Calculated properties

We ran DFT-r2SCAN on LaNi2Ge (space group Pmma) and found that its germanium 4s occupation number per atom is 1.4, its centroid of the occupied Ge 4s PDOS (E$_F$ = 0) is -8.88 eV, its germanium 4p occupation number per atom is 3.0 and its centroid of the occupied Ge 4p PDOS (E$_F$ = 0) is -2.92 eV.

We ran DFT-r2SCAN on SmScGe (space group I4/mmm) and found that its average Sm Bader charge is 1.30 e, its average Sc Bader charge is 1.05 e and its average Ge Bader charge is -2.27 e.

When Sr2CaZn9 (space group R-3m) is calculated with DFT-r2SCAN, the bulk modulus is 54 GPa.

When KMnAsCl6 (space group P312) is calculated with r²SCAN+U+rVV10 shifted to the HSE06 gap, the refractive index for 589 nm light polarised normal to the c axis is 2.00 and the c-axis refractive index at 589 nm is 1.95.

When Pu$_3$Pd$_4$ (space group R$\bar{3}$) is calculated with DFT-r2SCAN, the saturation magnetisation μ_0M_s is 1.24 T and the spin polarization at E$_F$ is 63 %.

When GdYO$_2$S (space group P3m1) is calculated with DFT-r2SCAN, the effective mass of holes in the a–b plane is 0.88 m0 and the c-axis hole effective mass is 5.6 m0.

We ran DFT-r2SCAN on Mn$_6$Ga$_{29}$ (space group P$\bar{1}$) and found that its ΔE$_f$ is -0.1 eV/atom.

We ran r²SCAN+U+rVV10 on Co$_2$MnO$_6$ (space group P$\bar{1}$) and found that its C45 is 2.9 GPa, its C46 is -2.9 GPa and its C56 is -53.7 GPa.

When AgPSe$_3$ (space group C2/m) is calculated with r²SCAN+rVV10 (remark: elastically unstable), the C46 is -0.2 GPa.

We ran r²SCAN+rVV10 shifted to the HSE06 gap on NaInPaCl$_6$ (space group P$\bar{3}$1c) and found that its optical absorption edge at 1 μm⁻¹ (direct transitions only) is 4.67 eV, its calculated onset–gap separation (E$_{onset}$ − E$_{gap}$) is 1.30 eV, its optical absorption edge at 10 μm⁻¹ (direct transitions only) is 5.06 eV, its direct optical absorption coefficient α at λ = 589 nm is 0.00 per μm and its ideal solar cell efficiency for a 0.5 μm thick absorber with direct absorption only is 0.3 %.

When Pd$_6$GaAl$_5$ (space group Immm) is calculated with DFT-r2SCAN, the ρ × λ (worst axis) is 9.35 ×10⁻¹⁶ Ω m².

We ran r²SCAN+rVV10 on Mn$_2$HfTe$_4$ (space group C2/m) and found that its effective mass of electrons along the crystallographic b axis is 0.11 m0, its electron effective mass at 2° from the a axis is 0.40 m0 and its m$_e$* (2° from c*) is 9.1 m0.

When NaCmMo$_2$O$_8$ (space group I$\bar{4}$) is calculated with DFT-r2SCAN, the V/N is 13 Å^3/atom.

We ran r²SCAN+rVV10 shifted to the HSE06 gap on magnesium chloride hydroxide (space group P6$_3$mc) and found that its optical absorption edge at 1 μm⁻¹ (direct transitions only) is 6.02 eV, its calculated onset–gap separation (E$_{onset}$ − E$_{gap}$) is 0.08 eV, its optical absorption edge at 10 μm⁻¹ (direct transitions only) is 7.91 eV, its direct optical absorption coefficient α at λ = 589 nm is 0.00 per μm and its ideal solar cell efficiency for a 0.5 μm thick absorber with direct absorption only is 0.0 %.

When titanium(II) telluride (space group P6$_3$/mmc) is calculated with DFT-r2SCAN, the ΔE$_f$ is -0.8 eV/atom.

We ran r²SCAN+rVV10 on KGeF3 (space group P21/m) and found that its fluorine 2p occupation number per atom is 5.6 and its occupied F 2p band centre relative to the VBM is -4.01 eV.